Relaxed structures from a DFT study of Au on Si's site next to Sn on Si's site in Si (Fd-3m)

They can include metastable forms and reference structures, such as a clean host or a free molecule. Learned potentials proposed many of the starting structures, and made any amorphous part.

A periodic cell (AuSi254Sn, net moment 1 μB), relaxed in HSE06:
256
Lattice="-10.8781 10.8781 10.8781 10.8781 -10.8781 10.8781 10.8781 10.8781 -10.8781" pbc="T T T"
Si 9.523 9.522 -9.518
Si 10.891 8.172 -8.156
Si 8.164 10.88 -8.157
Si 9.534 6.817 -6.796
Si 10.882 5.441 -5.439
Si 5.442 5.452 -5.437
Si 8.152 8.162 -5.447
Si 5.439 16.302 -5.435
Si 4.085 4.085 -4.08
Si 9.524 4.082 -4.076
Si 14.957 4.077 -4.077
Si 6.797 6.806 -4.077
Si 12.236 6.798 -4.076
Si 4.078 9.519 -4.08
Si 9.504 9.519 -4.091
Si 6.786 12.24 -4.093
Si 4.078 14.948 -4.076
Si 16.32 2.722 -2.719
Si 2.719 5.44 -2.721
Si 8.15 5.436 -2.722
Si 13.592 5.434 -2.718
Si 5.436 8.161 -2.718
Si 10.855 8.154 -2.735
Si 2.72 10.876 -2.718
Si 8.136 10.877 -2.741
Si 5.437 13.593 -2.718
Si 2.725 16.301 -2.707
Si 9.524 1.355 -1.351
Si 14.961 1.36 -1.36
Si 6.794 4.076 -1.359
Si 12.231 4.069 -1.361
Si 4.078 6.798 -1.36
Si 9.507 6.79 -1.363
Si 1.36 9.515 -1.36
Si 6.794 9.521 -1.36
Si 12.214 9.487 -1.363
Si 4.078 12.236 -1.358
Si 9.484 12.243 -1.39
Si 1.365 14.952 -1.351
Si 14.922 6.803 -1.333
Si 10.827 10.864 -0.055
Si 0.002 0.003 -0.002
Si 10.881 -0.003 0.007
Si 16.32 0.002 0
Si 2.718 2.719 -0.002
Si 8.131 2.689 -0.001
Si 13.597 2.716 -0.001
Si 5.434 5.436 0
Si 10.812 5.371 -0.009
Si 16.306 5.445 0.004
Si 13.437 8.05 0.035
Si 2.719 8.156 0
Si 8.151 8.153 -0.004
Si 0.005 10.88 -0.001
Si 5.438 10.88 0.001
Si 2.723 13.596 0.007
Si 8.15 13.602 -0.005
Si 0.031 16.346 -0.001
Si 4.079 -1.359 1.363
Si 9.515 -1.36 1.362
Si 14.957 -1.358 1.357
Si 6.781 1.341 1.364
Si 1.362 1.358 1.36
Si 12.239 1.358 1.361
Si 17.683 1.36 1.358
Si 9.474 4.034 1.362
Si -1.354 4.074 1.357
Si 4.076 4.075 1.36
Si 14.955 4.074 1.36
Si 12.14 6.693 1.366
Si 1.361 6.794 1.358
Si 6.792 6.795 1.359
Si -1.354 9.522 1.36
Si 4.078 9.519 1.357
Si 9.506 9.515 1.359
Si 1.363 12.238 1.361
Si 6.794 12.244 1.36
Si -1.313 15.003 1.362
Si 4.081 14.962 1.362
Si 1.379 17.696 1.364
Si 5.437 -2.717 2.725
Si 10.873 -2.719 2.724
Si 16.316 -2.716 2.715
Si 2.72 0 2.723
Si 8.153 -0.005 2.724
Si 13.597 -0.001 2.718
Si 0.004 2.717 2.721
Si 5.427 2.708 2.722
Si 10.871 2.71 2.72
Si 16.319 2.717 2.716
Si -2.712 5.433 2.718
Si 2.719 5.435 2.721
Si 8.131 5.413 2.717
Si 13.586 5.421 2.72
Si 10.816 8.094 2.711
Si 0.004 8.158 2.716
Si 5.437 8.161 2.715
Si -2.701 10.891 2.72
Si 2.721 10.88 2.718
Si 8.15 10.877 2.715
Si 0.01 13.605 2.72
Si 5.439 13.604 2.724
Si -2.692 16.346 2.717
Si 2.726 16.323 2.724
Si 4.083 -4.077 4.089
Si 9.514 -4.079 4.087
Si 14.958 -4.073 4.079
Si 1.367 -1.355 4.088
Si 6.797 -1.362 4.089
Si 12.237 -1.359 4.079
Si 17.673 -1.357 4.073
Si -1.353 1.358 4.084
Si 4.075 1.354 4.088
Si 9.516 1.354 4.082
Si 14.955 1.359 4.074
Si 1.362 4.074 4.084
Si 6.782 4.065 4.082
Si 12.233 4.067 4.084
Si -1.356 6.798 4.075
Si 4.077 6.804 4.073
Si 9.475 6.763 4.089
Si 14.957 6.777 4.077
Si 12.166 9.366 4.131
Si -4.058 9.519 4.077
Si 1.361 9.521 4.074
Si 6.793 9.519 4.079
Si -1.346 12.244 4.084
Si 4.08 12.239 4.079
Si 9.523 12.23 4.065
Si -4.042 15.002 4.09
Si 1.366 14.961 4.082
Si 13.595 -2.718 5.44
Si 0.006 0.002 5.45
Si 5.438 -0.002 5.45
Si 10.878 -0.002 5.44
Si 16.31 -0.001 5.431
Si -2.719 2.719 5.435
Si 2.719 2.714 5.45
Si 8.157 2.717 5.439
Si 13.597 2.712 5.44
Si 0.002 5.44 5.435
Si 5.436 5.447 5.431
Si 10.874 5.43 5.44
Si -2.704 8.159 5.443
Si 2.722 8.167 5.431
Si 8.147 8.156 5.441
Si 0.008 10.879 5.44
Si 5.439 10.881 5.44
Si 10.876 10.865 5.43
Si -2.71 13.603 5.44
Si 2.722 13.598 5.44
Si 5.442 -5.432 5.454
Si 2.723 -2.718 5.45
Si 8.153 -2.721 5.454
Si 13.607 8.107 5.471
Si -5.387 10.869 5.471
Si 9.519 -6.798 6.798
Si 6.786 -4.065 6.829
Si 12.237 -4.082 6.796
Si 4.079 -1.358 6.816
Si 9.521 -1.358 6.802
Si 1.371 1.349 6.823
Si 6.8 1.363 6.802
Si 12.241 1.356 6.799
Si -1.361 4.081 6.794
Si 4.079 4.095 6.787
Si 9.517 4.075 6.802
Si -4.079 6.799 6.789
Si 1.359 6.813 6.785
Si 6.792 6.801 6.801
Si 12.234 6.771 6.822
Si -1.349 9.52 6.802
Si 4.08 9.521 6.798
Si 9.513 9.513 6.799
Si -4.05 12.242 6.822
Si 1.364 12.236 6.799
Si 6.802 12.24 6.796
Si 5.444 2.744 8.143
Si 2.721 5.462 8.137
Si 8.157 -5.437 8.164
Si 5.423 -2.702 8.204
Si 10.877 -2.722 8.159
Si 2.732 -0.011 8.198
Si 8.164 0.007 8.161
Si -0.002 2.722 8.155
Si 10.886 2.72 8.157
Si -2.721 5.441 8.154
Si 8.163 5.448 8.156
Si -5.436 8.157 8.153
Si 0.005 8.161 8.16
Si 5.437 8.163 8.16
Si 10.881 8.159 8.158
Si -8.155 10.876 8.155
Si -2.702 10.874 8.171
Si 2.723 10.879 8.161
Si 8.159 10.88 8.158
Si -5.439 13.596 8.158
Si 0 13.59 8.157
Si 6.794 -6.794 9.523
Si 12.238 -6.802 9.512
Si 9.514 -4.074 9.523
Si 6.795 -1.324 9.546
Si 4.111 1.385 9.515
Si 9.53 1.367 9.517
Si -4.085 4.085 9.514
Si 1.355 4.115 9.487
Si 6.808 4.091 9.515
Si -6.797 6.801 9.516
Si -1.364 6.805 9.514
Si 4.078 6.804 9.518
Si 9.523 6.805 9.52
Si -9.517 9.521 9.516
Si -4.08 9.518 9.516
Si 1.362 9.52 9.52
Si 6.801 9.52 9.518
Si -6.8 12.237 9.516
Si 2.734 2.773 10.823
Si 8.161 -8.157 10.874
Si 10.877 -5.44 10.874
Si 8.154 -2.707 10.882
Si 5.548 0.163 10.914
Si 8.228 2.787 10.869
Si -5.44 5.443 10.878
Si -0.003 5.449 10.873
Si 5.445 5.448 10.874
Si -8.15 8.168 10.876
Si -2.723 8.161 10.878
Si 2.719 8.161 10.879
Si 8.163 8.164 10.878
Si -5.447 10.87 10.876
Au 4.241 -1.521 11.94
Si 1.266 1.455 12.074
Si 6.803 -4.083 12.235
Si 6.906 1.459 12.244
Si -1.375 4.096 12.229
Si 4.083 4.093 12.237
Si -4.084 6.805 12.239
Si 1.355 6.805 12.238
Si 6.804 6.806 12.237
Sn 2.73 -0.008 13.542
Si 5.468 -2.749 13.642
Si -0.014 2.735 13.585
Si 5.505 2.783 13.589
Si -2.728 5.448 13.601
Si 2.722 5.449 13.593
Si 1.369 4.075 14.943
Si 6.8 -6.802 14.953
Si 4.233 1.433 15.01
Si -4.079 4.084 14.965
Si -2.712 2.717 16.313
Si 2.733 2.723 16.308
Si 0.003 5.432 16.313
Si 4.08 -1.36 17.672
Si 1.373 1.348 17.658
Si 0.007 2.714 19.022
Si -1.355 1.361 20.39

A periodic cell (AuSi254Sn, charge -1), relaxed in HSE06:
256
Lattice="-10.8781 10.8781 10.8781 10.8781 -10.8781 10.8781 10.8781 10.8781 -10.8781" pbc="T T T"
Si 10.887 8.171 -8.161
Si 9.533 6.816 -6.801
Si 8.145 8.157 -5.453
Si 10.873 10.88 -5.444
Si 8.152 13.6 -5.444
Si 5.435 16.304 -5.416
Si 9.524 4.082 -4.076
Si 14.957 4.085 -4.075
Si 6.793 6.797 -4.081
Si 12.235 6.8 -4.087
Si 9.492 9.521 -4.103
Si 6.774 12.239 -4.101
Si 4.075 14.948 -4.061
Si 10.846 8.154 -2.756
Si 8.122 10.879 -2.753
Si 5.443 2.719 -2.715
Si 10.883 2.721 -2.714
Si 16.319 2.728 -2.716
Si 8.155 5.439 -2.72
Si 13.593 5.446 -2.717
Si 5.436 8.157 -2.72
Si 5.436 13.59 -2.713
Si 2.716 16.296 -2.691
Si 14.958 1.365 -1.357
Si 6.796 4.08 -1.356
Si 12.235 4.084 -1.354
Si 4.076 6.794 -1.364
Si 9.51 6.801 -1.362
Si 6.795 9.517 -1.363
Si 12.174 9.531 -1.41
Si 4.078 12.231 -1.356
Si 9.469 12.24 -1.408
Si 6.795 14.958 -1.357
Si 9.54 1.36 -1.335
Si 1.362 14.943 -1.341
Si 10.812 10.894 -0.062
Si 10.892 -0.002 0.016
Si 16.304 0.001 0.012
Si 21.751 0.003 -0.003
Si 2.716 2.72 -0.004
Si 8.152 2.712 0.003
Si 13.598 2.725 0.002
Si 5.437 5.441 0.001
Si 10.854 5.425 0.004
Si 13.454 8.13 -0.046
Si 2.72 8.157 -0.003
Si 8.159 8.164 0.004
Si 0.004 10.876 -0.004
Si 5.44 10.877 0.002
Si 2.722 13.587 0.011
Si 8.154 13.597 -0.004
Si 0.015 16.33 0.003
Si 4.082 -1.359 1.36
Si 9.522 -1.365 1.364
Si 14.95 -1.363 1.367
Si 20.393 -1.357 1.358
Si 1.356 1.361 1.357
Si 6.794 1.353 1.361
Si 12.244 1.364 1.367
Si 17.674 1.365 1.359
Si 4.076 4.078 1.357
Si 9.5 4.069 1.364
Si 14.95 4.088 1.366
Si 1.359 6.798 1.355
Si 6.795 6.799 1.358
Si 12.179 6.783 1.383
Si -1.355 9.524 1.363
Si 4.079 9.519 1.357
Si 9.524 9.518 1.363
Si 1.361 12.232 1.364
Si 6.801 12.237 1.362
Si -1.334 14.982 1.364
Si 4.082 14.956 1.363
Si 1.371 17.688 1.361
Si 2.718 0.001 2.717
Si 8.161 -0.003 2.719
Si 13.594 -0.001 2.723
Si 19.032 0.001 2.717
Si -0.004 2.722 2.717
Si 5.427 2.709 2.717
Si 10.879 2.724 2.72
Si 16.315 2.725 2.718
Si -2.723 5.447 2.723
Si 2.719 5.44 2.716
Si 8.129 5.418 2.723
Si 13.593 5.451 2.724
Si 0.003 8.159 2.718
Si 5.441 8.166 2.716
Si -2.714 10.882 2.721
Si 2.722 10.879 2.721
Si 8.163 10.876 2.72
Si 0.004 13.598 2.721
Si 5.443 13.598 2.723
Si -2.695 16.341 2.721
Si 2.723 16.318 2.72
Si 10.83 8.135 2.762
Si 4.083 -4.08 4.08
Si 1.362 -1.353 4.078
Si 6.804 -1.365 4.079
Si 12.239 -1.366 4.078
Si 17.665 -1.361 4.069
Si -1.364 1.362 4.076
Si 4.074 1.354 4.078
Si 9.522 1.36 4.075
Si 14.95 1.364 4.073
Si 1.36 4.079 4.075
Si 6.779 4.065 4.076
Si 12.233 4.088 4.084
Si -1.353 6.8 4.082
Si 4.078 6.81 4.068
Si 9.477 6.768 4.082
Si 14.933 6.784 4.137
Si 12.174 9.433 4.143
Si -4.031 9.532 4.142
Si 1.36 9.525 4.076
Si 6.8 9.521 4.082
Si -1.357 12.242 4.085
Si 4.082 12.239 4.083
Si -4.042 14.988 4.079
Si 1.363 14.957 4.079
Si 5.443 -5.438 5.443
Si 2.72 -2.719 5.435
Si 8.163 -2.728 5.439
Si 13.595 -2.73 5.438
Si 5.442 -0.002 5.434
Si 10.885 -0.001 5.432
Si 16.301 -0.002 5.425
Si 2.718 2.72 5.435
Si 8.161 2.72 5.431
Si 13.597 2.724 5.438
Si 0.004 5.439 5.436
Si 10.87 5.443 5.447
Si 5.436 5.452 5.423
Si 2.721 8.171 5.43
Si 8.149 8.156 5.448
Si 0.004 10.88 5.443
Si 5.441 10.881 5.444
Si -2.713 13.603 5.447
Si 2.722 13.6 5.442
Si -5.438 16.31 5.439
Si 0.002 16.317 5.435
Si 13.555 8.135 5.487
Si -2.684 8.155 5.47
Si 10.849 10.83 5.468
Si -5.378 10.895 5.505
Si 6.794 -4.074 6.81
Si 12.235 -4.097 6.792
Si 4.076 -1.355 6.793
Si 9.53 -1.363 6.787
Si 14.953 -1.365 6.795
Si 1.354 1.364 6.795
Si 6.804 1.363 6.786
Si 12.241 1.36 6.795
Si -1.364 4.082 6.792
Si 4.075 4.104 6.772
Si 9.517 4.078 6.8
Si -4.078 6.801 6.807
Si 1.361 6.816 6.784
Si 6.79 6.801 6.801
Si 12.234 6.768 6.84
Si -1.337 9.521 6.824
Si 4.08 9.521 6.802
Si 9.483 9.517 6.834
Si -4.031 12.24 6.849
Si 1.363 12.24 6.803
Si 6.803 12.243 6.802
Si 8.178 0.006 8.138
Si 5.448 2.755 8.114
Si 2.717 5.463 8.133
Si 8.159 -5.44 8.158
Si 13.601 -5.45 8.153
Si 5.429 -2.704 8.169
Si 10.877 -2.728 8.154
Si 2.718 0.003 8.152
Si 13.598 -0.003 8.156
Si -0.009 2.725 8.152
Si 10.885 2.72 8.156
Si -2.72 5.439 8.162
Si 8.159 5.445 8.158
Si -5.444 8.164 8.158
Si 0.014 8.157 8.172
Si 5.433 8.157 8.166
Si 10.869 8.156 8.168
Si -2.686 10.879 8.195
Si 2.722 10.88 8.163
Si 8.132 10.877 8.184
Si 9.515 -9.513 9.514
Si 6.79 -6.78 9.527
Si 12.232 -6.803 9.511
Si 4.057 -4.058 9.53
Si 9.507 -4.073 9.523
Si 12.238 -1.365 9.513
Si 6.817 -1.34 9.499
Si 4.076 1.427 9.457
Si 9.53 1.363 9.513
Si 1.36 4.11 9.481
Si 6.802 4.086 9.515
Si -6.798 6.799 9.521
Si -1.358 6.797 9.524
Si 4.078 6.793 9.522
Si 9.516 6.801 9.527
Si -4.077 9.517 9.522
Si 1.37 9.517 9.53
Si 6.78 9.519 9.536
Si -6.802 12.237 9.516
Si 5.544 0.172 10.772
Si 2.695 2.748 10.829
Si 8.154 -8.15 10.876
Si 5.424 -5.415 10.893
Si 10.874 -5.438 10.873
Si 8.148 -2.704 10.888
Si 8.203 2.755 10.869
Si -5.44 5.441 10.88
Si 0 5.432 10.876
Si 5.431 5.425 10.885
Si -8.155 8.166 10.876
Si -2.719 8.157 10.881
Si 2.72 8.151 10.886
Si 8.151 8.157 10.884
Si -5.441 10.877 10.877
Si 1.351 1.328 12.086
Si 9.514 -6.793 12.238
Si 6.858 1.427 12.242
Si 4.077 4.05 12.24
Si -1.347 4.058 12.241
Si -4.074 6.793 12.241
Si 1.36 6.786 12.242
Si 6.795 6.793 12.239
Si 6.785 -4.057 12.26
Sn 4.053 -1.221 12.261
Si 0.037 2.664 13.557
Si 5.487 2.748 13.622
Si -2.713 5.427 13.594
Si 2.722 5.418 13.595
Si 0 8.148 13.6
Si -5.436 8.157 13.596
Si 5.431 8.151 13.597
Si 5.482 -2.746 13.741
Au 2.491 0.208 13.828
Si 1.378 4.029 14.939
Si 6.793 -6.794 14.96
Si -1.333 1.338 14.953
Si 4.23 1.331 14.968
Si -4.072 4.075 14.963
Si -1.354 6.781 14.96
Si 4.075 6.786 14.957
Si -2.703 2.706 16.306
Si 2.761 2.666 16.283
Si 0.016 5.406 16.301
Si 4.076 -1.359 17.671
Si 1.364 1.338 17.65
Si -1.357 4.071 17.674
Si 4.076 4.06 17.666
Si 2.719 -0.002 19.033
Si 0.011 2.706 19.021
Si 1.357 -1.357 20.395

A periodic cell (AuSi254Sn, charge +1), relaxed in DD-r2SCAN (8.5% exact exchange):
256
Lattice="-10.8755 10.8755 10.8755 10.8755 -10.8755 10.8755 10.8755 10.8755 -10.8755" pbc="T T T"
Si 9.525 9.523 -9.518
Si 10.885 8.166 -8.159
Si 8.163 10.876 -8.157
Si 9.53 6.816 -6.794
Si 6.798 9.523 -6.798
Si 6.804 14.931 -6.789
Si 5.436 5.457 -5.437
Si 8.151 8.162 -5.443
Si 13.593 8.151 -5.437
Si 5.448 10.874 -5.425
Si 5.449 16.257 -5.398
Si 4.082 4.101 -4.073
Si 6.798 6.808 -4.074
Si 12.232 6.794 -4.077
Si 4.081 9.52 -4.07
Si 9.506 9.519 -4.086
Si 6.814 12.23 -4.057
Si 4.078 14.917 -4.049
Si 8.149 5.435 -2.722
Si 13.583 5.412 -2.733
Si 5.441 8.162 -2.711
Si 10.851 8.152 -2.736
Si 2.719 10.873 -2.71
Si 8.181 10.872 -2.691
Si 5.446 13.573 -2.696
Si 2.722 16.27 -2.683
Si 6.79 4.075 -1.364
Si 12.227 4.056 -1.367
Si 17.673 4.074 -1.36
Si 4.08 6.802 -1.356
Si 9.511 6.79 -1.358
Si 14.948 6.763 -1.372
Si 1.357 9.517 -1.352
Si 12.2 9.525 -1.386
Si 4.077 17.669 -1.363
Si 6.806 9.515 -1.347
Si 4.08 12.222 -1.343
Si 1.357 14.929 -1.334
Si 13.437 8.033 -0.085
Si 2.716 2.722 -0.004
Si 8.133 2.697 -0.008
Si 13.592 2.704 -0.006
Si 5.436 5.438 -0.002
Si 10.835 5.381 -0.012
Si 16.304 5.422 0.009
Si 2.717 8.157 0.004
Si 8.169 8.157 0.008
Si -0.002 10.875 0.006
Si 5.443 10.87 0.011
Si 2.721 13.58 0.018
Si 0.012 16.322 0.002
Si 9.507 -1.356 1.356
Si 14.955 -1.353 1.358
Si 6.781 1.347 1.358
Si 1.363 1.358 1.356
Si 12.228 1.352 1.354
Si 17.679 1.354 1.356
Si 9.486 4.041 1.359
Si -1.351 4.065 1.356
Si 4.075 4.078 1.357
Si 14.951 4.054 1.362
Si 12.175 6.714 1.368
Si 1.357 6.793 1.357
Si 6.8 6.794 1.361
Si -1.36 9.514 1.364
Si 4.08 9.513 1.362
Si 9.535 9.512 1.382
Si 1.357 12.228 1.371
Si 6.802 12.234 1.367
Si -1.342 14.975 1.365
Si 4.08 14.954 1.362
Si 1.368 17.678 1.361
Si 5.434 -2.719 2.721
Si 10.867 -2.708 2.721
Si 16.314 -2.706 2.719
Si 2.717 -0.004 2.718
Si 8.148 -0.003 2.718
Si 13.593 -0.001 2.72
Si 0.006 2.713 2.72
Si 5.419 2.704 2.716
Si 10.868 2.704 2.718
Si 16.319 2.704 2.721
Si -2.705 5.412 2.73
Si 2.717 5.437 2.717
Si 8.12 5.394 2.715
Si 13.592 5.403 2.721
Si 10.805 8.054 2.726
Si -0.001 8.151 2.72
Si 5.44 8.156 2.716
Si 2.72 10.871 2.721
Si 8.163 10.873 2.722
Si 0 13.597 2.722
Si 5.442 13.597 2.721
Si -2.697 16.347 2.713
Si 2.721 16.313 2.72
Si 4.08 -4.082 4.08
Si 9.507 -4.064 4.083
Si 14.954 -4.058 4.082
Si 1.363 -1.359 4.081
Si 6.79 -1.359 4.08
Si 12.231 -1.355 4.082
Si -1.353 1.355 4.08
Si 4.067 1.353 4.08
Si 9.51 1.351 4.079
Si 14.959 1.352 4.085
Si 1.358 4.079 4.077
Si 6.771 4.053 4.08
Si 12.228 4.056 4.085
Si 9.464 6.728 4.093
Si 14.945 6.714 4.138
Si -1.361 6.794 4.081
Si 4.077 6.802 4.07
Si 12.185 9.288 4.127
Si -4.052 9.525 4.113
Si 1.357 9.516 4.074
Si 6.801 9.513 4.078
Si -1.362 12.238 4.078
Si 4.081 12.234 4.074
Si -4.046 15.008 4.086
Si 1.36 14.955 4.079
Si 5.44 -5.44 5.442
Si 10.865 -5.413 5.448
Si 8.144 -2.712 5.447
Si 13.592 -2.708 5.446
Si 0.004 -0.002 5.44
Si 5.431 -0.001 5.439
Si 10.869 -0.001 5.444
Si -2.708 2.706 5.447
Si 2.716 2.721 5.437
Si 8.15 2.709 5.436
Si 13.595 2.704 5.445
Si 0.001 5.437 5.441
Si 5.435 5.446 5.426
Si 10.866 5.408 5.447
Si 8.152 8.146 5.436
Si 2.721 8.165 5.428
Si 10.9 10.838 5.413
Si -0.003 10.873 5.434
Si 5.443 10.879 5.432
Si -2.728 13.597 5.429
Si 2.718 13.588 5.431
Si -0.003 16.312 5.436
Si 13.587 8.055 5.507
Si -2.702 8.152 5.462
Si 9.518 -6.795 6.795
Si 6.79 -4.076 6.808
Si 12.23 -4.063 6.806
Si 4.073 -1.361 6.797
Si 9.509 -1.359 6.804
Si 1.359 1.362 6.8
Si 6.792 1.358 6.796
Si 12.234 1.351 6.803
Si -1.358 4.077 6.802
Si 4.073 4.099 6.779
Si 9.508 4.059 6.805
Si 12.22 6.728 6.849
Si -4.08 6.79 6.802
Si 1.356 6.816 6.783
Si 6.792 6.797 6.797
Si -1.353 9.519 6.807
Si 4.08 9.523 6.788
Si 9.521 9.5 6.792
Si -4.116 12.241 6.764
Si 1.358 12.231 6.79
Si 6.807 12.234 6.79
Si 4.082 14.941 6.788
Si -1.365 14.952 6.796
Si 5.445 2.754 8.127
Si 2.724 5.471 8.134
Si -5.446 8.158 8.144
Si 5.44 8.17 8.147
Si -2.747 10.872 8.132
Si 8.165 10.874 8.148
Si -5.451 13.595 8.149
Si -0.01 13.582 8.146
Si 8.153 -5.438 8.16
Si 13.587 -5.425 8.161
Si 5.421 -2.714 8.17
Si 10.866 -2.712 8.168
Si 2.721 0.002 8.156
Si 8.15 0.005 8.163
Si 0.008 2.722 8.166
Si 10.877 2.709 8.163
Si -2.717 5.435 8.164
Si 8.16 5.443 8.153
Si 10.877 8.146 8.161
Si 0.004 8.162 8.162
Si 2.719 10.876 8.15
Si 5.443 13.59 8.152
Si 12.232 -6.799 9.508
Si 9.505 -4.076 9.523
Si 6.786 -1.355 9.527
Si 4.074 1.414 9.472
Si 9.517 1.358 9.521
Si -4.074 4.075 9.523
Si 1.352 4.132 9.484
Si 6.8 4.093 9.513
Si -1.365 6.807 9.515
Si 4.078 6.823 9.505
Si 9.516 6.797 9.521
Si -4.091 9.515 9.507
Si 1.36 9.523 9.515
Si 6.803 9.519 9.51
Si 12.235 9.513 9.512
Si -6.805 12.234 9.511
Si -1.381 12.23 9.499
Si 4.082 12.23 9.509
Si -1.326 1.366 9.554
Si 5.485 0.142 10.828
Si 2.754 2.814 10.825
Si 8.161 -8.161 10.87
Si 10.871 -5.44 10.873
Si 8.143 -2.715 10.892
Si 0.064 0.004 10.941
Si -2.712 2.719 10.888
Si 8.186 2.754 10.868
Si -5.436 5.438 10.877
Si -0.001 5.457 10.877
Si 5.457 5.483 10.856
Si -8.154 8.156 10.872
Si -2.727 8.162 10.872
Si 2.719 8.169 10.875
Si 8.166 8.17 10.873
Si -10.871 10.879 10.87
Si -5.449 10.87 10.87
Si -0.014 10.874 10.865
Si 5.442 10.876 10.871
Si 6.809 -4.113 12.24
Si 6.841 1.414 12.239
Si 1.426 1.519 12.205
Si -1.365 4.101 12.231
Si 4.097 4.149 12.217
Si -4.082 6.802 12.233
Si 1.355 6.818 12.235
Si 6.808 6.823 12.235
Si -6.8 9.513 12.233
Sn 4.054 -1.414 12.259
Si 8.157 0.002 13.592
Si 0.002 2.755 13.61
Si 5.489 2.815 13.559
Si -2.724 5.45 13.602
Si 2.719 5.468 13.594
Si 5.522 -2.842 13.752
Au 2.485 0.091 13.83
Si -1.335 1.344 14.947
Si 4.109 1.521 14.887
Si -4.071 4.076 14.957
Si 1.354 4.122 14.959
Si 5.372 0.004 16.249
Si -2.702 2.713 16.307
Si 2.704 2.756 16.312
Si 1.366 1.345 17.648
Si 4.055 -1.364 17.653
Si 2.715 -0.002 19.025
Si 0.006 2.713 19.015
Si -1.353 1.358 20.381
